Within r2SCAN, Ta₂CrAl₃ (R3̄m, rhombohedral) is found to have a CIELAB lightness of 79, a CIE 1976 a* coordinate of 0.00, a CIE b* of 2 and a C*_ab of 2.
Within r2SCAN, fcc scandium is found to have a CIELAB lightness of 71, a CIE 1976 a* coordinate of 3, a CIE b* of 2 and a C*_ab of 3.
La₂Ni₃RuSn₄ (P4̄m2, tetragonal) was studied in r2SCAN, where its CIELAB lightness equals 75, its CIE 1976 a* coordinate equals 4, its CIE b* equals 7 and its C*_ab equals 9.
Within r2SCAN+rVV10, Sr₄Pd (I4/mmm, tetragonal) is found to have a CIELAB lightness of 85, a CIE 1976 a* coordinate of -4, a CIE b* of 14 and a C*_ab of 15.
Y₂Cu₄AgGa₃ (P4̄m2, tetragonal) was studied in r2SCAN, where its CIELAB lightness equals 84, its CIE 1976 a* coordinate equals 2, its CIE b* equals 29 and its C*_ab equals 29.
La₂Ir₃PtGe₄ (P4̄m2, tetragonal) was studied in r2SCAN, where its CIELAB lightness equals 73, its CIE 1976 a* coordinate equals 3, its CIE b* equals 6 and its C*_ab equals 7.
Within r2SCAN, BaPdZn₂ (R3̄m, rhombohedral) is found to have a CIELAB lightness of 81, a CIE 1976 a* coordinate of -3, a CIE b* of 13 and a C*_ab of 14.
RhCu₂ (P3̄m1, trigonal) was studied in r2SCAN, where its CIELAB lightness equals 86, its CIE 1976 a* coordinate equals 0.00, its CIE b* equals 4 and its C*_ab equals 4.
Within r2SCAN, Sr₂AgGa (P2₁/m, monoclinic) is found to have a CIELAB lightness of 76, a CIE 1976 a* coordinate of 5, a CIE b* of 11 and a C*_ab of 12.
Within r2SCAN, Mg₅RhCu₄ (P4/mmm, tetragonal) is found to have a CIELAB lightness of 89, a CIE 1976 a* coordinate of 0.00, a CIE b* of 1 and a C*_ab of 1.
Within r2SCAN, Mg₅GaSn (P4/mmm, tetragonal) is found to have a CIELAB lightness of 87, a CIE 1976 a* coordinate of 1, a CIE b* of -5 and a C*_ab of 5.
Within r2SCAN, Ag2Zn4Al (R-3m) is found to have a CIELAB lightness of 94, a CIE 1976 a* coordinate of 0.00, a CIE b* of 1 and a C*_ab of 1.
Sc₂ZrRu₂ (Cmmm, orthorhombic) was studied in r2SCAN, where its CIELAB lightness equals 75, its CIE 1976 a* coordinate equals 5, its CIE b* equals 4 and its C*_ab equals 7.
Sr₂Mg₆Ga₃ (P6̄2m, hexagonal) was studied in r2SCAN, where its CIELAB lightness equals 78, its CIE 1976 a* coordinate equals 8, its CIE b* equals -3 and its C*_ab equals 9.
Sc6PtAg5 (Immm) was studied in r2SCAN, where its CIELAB lightness equals 67, its CIE 1976 a* coordinate equals 12, its CIE b* equals 5 and its C*_ab equals 13.
Ca₃In₂ (C2/c, monoclinic) was studied in r2SCAN, where its CIELAB lightness equals 82, its CIE 1976 a* coordinate equals -1, its CIE b* equals 6 and its C*_ab equals 7.